Simulation summary

crystal & case & functional & remark & result \\
\hline
an antiparallel bilayer of MgBr2 on ZrSe2 sliding from AbC AcB to AbC BaC stacking & sites lettered from the bottom, anions in capitals, strained to a common lattice & r²SCAN+rVV10 & not checked against measurements & lattice constant 3.802 Å; biaxial strain of the ZrSe2 layer 0.28 %; biaxial strain of the MgBr2 layer -0.48 %; change in the electrostatic potential step (vacuum above minus below) -40.3 mV; switchable 2D polarization (half the magnitude of the change in the vertical dipole per area) 0.178 pC/m; interlayer binding energy (in AbC AcB stacking) 13.52 meV/Å² \\
a bilayer of GaSe-type GaInSe2 (Se-In-Ga-Se from the bottom) on SnSe2 sliding from AbC AbbA to AbC BccB stacking & sites lettered from the bottom, anions in capitals, strained to a common lattice & r²SCAN+rVV10 & not checked against measurements & lattice constant 3.844 Å; biaxial strain of the SnSe2 layer 0.74 %; biaxial strain of the GaSe-type GaInSe2 (Se-In-Ga-Se from the bottom) layer -0.74 %; magnitude of the electrostatic potential step across a lone GaSe-type GaInSe2 layer on this lattice 0.282 V; change in the electrostatic potential step (vacuum above minus below) -1.9 mV; switchable 2D polarization (half the magnitude of the change in the vertical dipole per area) 0.008 pC/m \\